Al1 Cu1 Te2 (No. 122) by r²SCAN+rVV10 => volumetric mass density 5.30 g/cm³, E_compound − E_competing phases -33 meV/atom, cohesion energy 3.60 eV per atom [lab value: density = 5.5 g/cm³ (chalcopyrite)]
In1 Zr3 (No. 221) by DFT (PBE) => volumetric mass density 7.22 g/cm³, E_compound − E_competing phases -60 meV/atom, cohesion energy 5.48 eV per atom, N(EF) 0.72 per eV per atom
CsRbCu2Se2 (P21/m) by r²SCAN+rVV10 => volumetric mass density 4.16 g/cm³, E_compound − E_competing phases 1 meV/atom, cohesion energy 3.36 eV per atom
GeSiS4 (P-42c) by r²SCAN+D4 => volumetric mass density 2.94 g/cm³, E_compound − E_competing phases 34 meV/atom
Bi2 Cd1 Pb1 (No. 123) by r²SCAN+rVV10 => volumetric mass density 10.61 g/cm³, cohesion energy 2.26 eV per atom, N(EF) 0.595 per eV per atom
B2 F7 K1 (No. 5) by r²SCAN+rVV10 => volumetric mass density 2.22 g/cm³, cohesion energy 5.12 eV per atom
H6 N3 Y1 (No. 161) by r²SCAN+D3 => volumetric mass density 2.44 g/cm³
S4 Y1 Zr2 (No. 12) by DFT (r2SCAN) => volumetric mass density 4.48 g/cm³, E_compound − E_competing phases 62 meV/atom, cohesion energy 5.90 eV per atom, N(EF) 0.50 per eV per atom
Sc3CrC4 (Immm) by DFT (PBEsol) => volumetric mass density 4.38 g/cm³, N(EF) 0.24 per eV per atom
Ba2 Hf1 Se4 (No. 139) by r²SCAN+rVV10 => volumetric mass density 5.93 g/cm³, E_compound − E_competing phases 40 meV/atom, cohesion energy 5.18 eV per atom
Au1 K1 Se1 (No. 67) by r²SCAN+rVV10 => volumetric mass density 5.56 g/cm³, E_compound − E_competing phases 49 meV/atom, cohesion energy 3.23 eV per atom
B1 Cl1 F3 Hg4 (No. 1) by r²SCAN+rVV10 => volumetric mass density 8.01 g/cm³, E_compound − E_competing phases 42 meV/atom, cohesion energy 2.93 eV per atom, N(EF) 0.08 per eV per atom
B4 Nd1 Os4 (No. 86) by r²SCAN+rVV10 => volumetric mass density 13.79 g/cm³, E_compound − E_competing phases -34 meV/atom, N(EF) 0.71 per eV per atom
Be2 N2 Zn1 (No. 164) by DFT (r2SCAN) => volumetric mass density 4.81 g/cm³
In1 Pd2 Th2 (No. 127) by DFT (r2SCAN) => volumetric mass density 10.94 g/cm³, E_compound − E_competing phases -52 meV/atom, cohesion energy 5.34 eV per atom, N(EF) 0.70 per eV per atom
ordered Ba0.5Ca0.5Te (No. 166) by r²SCAN+rVV10 => volumetric mass density 4.82 g/cm³, E_compound − E_competing phases 25 meV/atom, cohesion energy 4.36 eV per atom
Bi6TeO12 (R-3) by DFT (r2SCAN) => volumetric mass density 8.79 g/cm³, cohesion energy 3.91 eV per atom
In3 Pd1 (No. 123) by DFT (r2SCAN) => volumetric mass density 8.53 g/cm³, E_compound − E_competing phases 134 meV/atom, cohesion energy 3.07 eV per atom, N(EF) 0.36 per eV per atom
NaB2F7 (P1) by r²SCAN+rVV10 => volumetric mass density 2.50 g/cm³, cohesion energy 5.12 eV per atom
Ba1 N1 Nb1 O2 (No. 26) by DFT (PBEsol) => volumetric mass density 6.55 g/cm³
Be2 Rh1 (No. 139) by DFT (r2SCAN) => volumetric mass density 6.79 g/cm³, cohesion energy 4.88 eV per atom, N(EF) 0.186 per eV per atom [lab value: Be2 Rh1 (phase not stated): density = 6.775 g/cm³ (X-ray density)]
Cs3 Sb1 Se3 (No. 198) by r²SCAN+rVV10 => volumetric mass density 4.29 g/cm³, E_compound − E_competing phases -77 meV/atom, cohesion energy 3.05 eV per atom
Cu2SbSe4 (I-42m) by DFT (PBEsol) => volumetric mass density 5.80 g/cm³, N(EF) 0.60 per eV per atom
Ga1 I3 Mg2 Te2 (No. 156) by r²SCAN+rVV10 => volumetric mass density 4.78 g/cm³, cohesion energy 2.93 eV per atom
B1 Be1 Co3 Hf1 (No. 187) by DFT (r2SCAN) => volumetric mass density 9.87 g/cm³, E_compound − E_competing phases 65 meV/atom, cohesion energy 5.44 eV per atom, N(EF) 0.44 per eV per atom
Cl1 Hg3 S4 Sb1 (No. 186) by r²SCAN+rVV10 => volumetric mass density 6.53 g/cm³, cohesion energy 2.44 eV per atom
tetragonal RbCdF3 by DFT (r2SCAN) => volumetric mass density 4.95 g/cm³, E_compound − E_competing phases -14 meV/atom, cohesion energy 3.60 eV per atom [lab value: RbCdF3 (perovskite (cubic), Pm-3m): density = 4.971 g/cm³ (298 K, X-ray)]
O5 Sb4 (No. 44) by DFT (r2SCAN) => volumetric mass density 5.00 g/cm³, E_compound − E_competing phases 35 meV/atom, cohesion energy 3.98 eV per atom
Ba1 Bi12 Os4 (No. 204) by DFT (r2SCAN) => volumetric mass density 12.06 g/cm³, E_compound − E_competing phases 259 meV/atom, cohesion energy 3.52 eV per atom, N(EF) 0.85 per eV per atom
Rh6 Sb3 Si1 Sr1 (No. 187) by DFT (r2SCAN) => volumetric mass density 9.54 g/cm³, E_compound − E_competing phases -9 meV/atom, cohesion energy 4.94 eV per atom, N(EF) 0.36 per eV per atom
As1 In3 Se3 (No. 36) by r²SCAN+rVV10 => volumetric mass density 5.47 g/cm³, E_compound − E_competing phases 2 meV/atom, cohesion energy 3.31 eV per atom
As2 Br4 Hg5 (No. 82) by r²SCAN+rVV10 => volumetric mass density 6.79 g/cm³, cohesion energy 1.76 eV per atom